DFT results

We ran r2SCAN-D4//ωB97X-D3(BJ) on the dissociative (e,2e) reaction of gas-phase TeBr2 leading to neutral TeBr and the Br⁺ ion (remark: not checked against measurements) and found that its 0 K thermochemical limit for the reaction is 13.91 eV.
We ran r2SCAN on r2SCAN+rVV10 geometries on an unsupported (100) thin film of fluorite-structured CeO2 (Fm-3m) with 3 cation layers (bare) (remark: not checked against measurements) and found that its γ_surf (mean of both faces) is 1.60 J/m², its energy relative to the bulk cubic (fluorite, Fm-3m) phase is 977.6 meV per cation and its absolute vacuum-level difference between the two surfaces is 0.00 eV.
We ran PBE0-D3(BJ)//ωB97X-D3(BJ) on the gas-phase dissociative ionization e⁻ + Ti(NMe2)(OH) → Ti(NMe2)⁺ + OH + 2 e⁻ (remark: not checked against measurements) and found that its 0 K thermochemical limit for the reaction is 10.99 eV.
We ran PBEsol ΔSCF on r2SCAN+rVV10 geometries on a C atom (in C3H9Si; bonded to 3 H and Si; one of 3 alike) of the adsorbed product of the step O-H* + SiMe3(NMe2) → O-SiMe3* + HNMe2 on hydroxylated monoclinic HfO2 (001) facet with 7.6 μ-OH groups per nm² (coverage 0.95 per nm²) (remark: not checked against measurements; the product may have lower forms) and found that its XPS chemical shift of C 1s with respect to C bonded to 3 H and one Si in gaseous (dimethylamino)trimethylsilane is -0.78 eV.
We ran r2SCAN+rVV10 on a single Mg adatom on Si(111), with one CH3 on each top Si atom (remark: this method missed its lab check on metal adatoms) and found that its ΔE_ads from the free atom (negative = exothermic) is -0.112 eV.
We ran HSE06 ΔSCF on a Zr atom (bonded to 7 O at 2.01 to 2.72 Å; 3.9 Å from the defect's centre; 1.6 Å into the amorphous ZrO2 from the interface) at interstitial H (charge +1; 1.6 Å into the amorphous Al2O3 from the interface) in a stack of amorphous ZrO2 on amorphous Al2O3 (remark: atoms' shifts narrowly missed their lab check; one small model of the interface) and found that its ΔBE(Zr 3d) vs. the interior mean of defect-free amorphous ZrO2 is 0.47 eV.
We ran r2SCAN meta-GGA on Cl substituting for Al at the coincidence interface of Al3Sc(111) with O-terminated α-quartz SiO2(0001) (substituting for Al 1.1 Å from the interface plane, one solute atom per 0.87 nm², matched at 3:4 surface cells, rotated by 30°, SiO2 strained by 1.7% and 1.7%) (remark: not checked against measurements; an idealized interface, with no sites tried inside the SiO2; the partner has distorted; a lower structure may exist; the solute relaxes over 1 Å off that site) and found that its solute binding energy relative to a substitutional site in bulk Al3Sc, negative if bound is -2.57 eV.
We ran PBE0-D3(BJ)//ωB97X-D3(BJ) on gaseous ZrClBr3 (name: tribromochlorozirconium) and found that its vertical IE is 10.49 eV.
We ran r2SCAN+rVV10 on O2 on clean MgO(100) (coverage 0.71 per nm², intact) and found that its deformation energy of the surface is 0.00 eV, its adsorbate contribution to the deformation energy is 0.00 eV, its interaction energy of the deformed adsorbate and surface is -0.16 eV, its non-local dispersion part of the adsorption energy is -0.08 eV, its ΔZPE of adsorption is 0.01 eV and its maximum harmonic frequency of the adsorbate is 1606 1/cm.
We ran rev-vdW-DF2 on the reaction Ru(Me-amd)* + O* → Ru* + CH3NC(CH3)(O)NCH3* on Ru(10-11) (Me-amd: N,N'-dimethylacetamidinate) (remark: this method puts whole depositions too far uphill) and found that its surface reaction energy ΔE, each adsorbate in its own cell is 0.88 eV.
We ran PBE0-D3(BJ) on gaseous ScCp2(CF3) and found that its magnitude of the dipole moment is 2.99 D, its highest occupied molecular orbital eigenvalue, ε_HOMO is -6.92 eV, its theoretical ΔE_HOMO-LUMO is 5.38 eV, its zero-point vibrational energy (ZPVE) is 476.5 kJ mol⁻¹, its standard molar entropy at 298 K is 499 J/(mol K) and its harmonic vibrational frequency of the most intense IR band is 814 1/cm.
We ran one-shot HSE06 on r2SCAN+rVV10 orbitals and geometries on a substrate-free HfO2 film 6 cation layers thick, cut parallel to the (-111) plane of the monoclinic P21/c crystal (bare, doped with 2 Dy for Hf and 1 O vacancy per 44 Å² cell, dopants in the second cation layer) (remark: not checked against measurements; the k-mesh can miss a band edge; 4f levels left out) and found that its IP (surface near the dopants) is 7.10 eV, its IE (face away from the dopants) is 7.16 eV, its electron affinity of the surface near the dopants is 2.03 eV, its electron affinity of the far surface is 2.09 eV and its theoretical Eg (counting any surface states) is 5.08 eV.
We ran B3LYP-D4/C-PCM on the wet-etch step in which HCl in water breaks the Si-O bond of the SiO2 cluster model Si(OH)2F-OSi(OH)3 (3 further explicit waters, etchant at 1 mol/L, its parts already together, associative path) (remark: this method missed its lab check) and found that its rise in G at 25 °C evaluated between the same two points as the ωB97M-V barrier is 86.4 kJ mol⁻¹.
We ran HSE06 on r2SCAN geometries on an H atom (neighbours In at 1.73 Å (which has 5 O), In at 2.09 Å (5 O); nearest O at 2.39 and 2.69 Å) at an O vacancy holding one H (charge +1; as H on metal; the missing O was bonded to 4 In; nearest metals In at 2.1 Å, In at 2.2 Å, In at 2.3 Å, In at 3.0 Å and Ga at 3.3 Å) in amorphous indium gallium oxide with an atomic In:Ga ratio of 3:1 (remark: such values missed their lab check, which had only other elements; a learned potential made the glass) and found that its ²H NMR quadrupolar coupling parameter C_Q is 0.059 MHz and its EFG asymmetry parameter η is 0.50.
We ran one-shot HSE06 on r2SCAN+rVV10 orbitals and geometries on a slab model of the orthorhombic Pca21 Hf0.5Zr0.5O2 (111) surface (free-standing, 5 cation layers) (polar axis c, Hf and Zr in alternate planes, with 4 H2O taken up on each face per 45 Å² cell) (remark: not checked against measurements; some molecules are loosely bound and turn easily; sensitive to the arrangement of H; the k-mesh can miss a band edge) and found that its ionisation potential at the positive polar surface is 5.37 eV, its E_vac − E_VBM at the negative polar surface is 6.82 eV, its EA (positive polar face) is 0.83 eV, its depth of the conduction band minimum below the vacuum level of the negative polar face is 2.28 eV and its theoretical Eg (counting any surface states) is 4.54 eV.
We ran LAK on r2SCAN geometries on an In atom (bonded to 5 O; 3.98 Å from the defect) at interstitial H (charge +1; as a hydroxyl; nearest metals In at 2.6 Å, In at 2.8 Å, In at 2.9 Å, In at 3.2 Å and In at 3.3 Å) in amorphous In2O3 (remark: such values missed their lab check, which had only other elements; a learned potential made the glass) and found that its nuclear quadrupole interaction constant C_Q(¹¹⁵In) is 260 MHz.